{"compound": "[Ni(NH3)(OH)(H2O)4]+ in aqueous media", "system": "octahedral coordination, spin triplet", "method": "ωB97M-V/SMD//B3LYP-D4 with 12 explicit outer waters", "total IAO charge on the outer water molecules [e]": 0.04}
{"compound": "aqueous [ZrCl4(H2O)2]", "system": "octahedral, singlet", "method": "ωB97M-V/SMD//B3LYP-D4 with 12 explicit outer waters", "total IAO charge on the outer water molecules [e]": 0.29}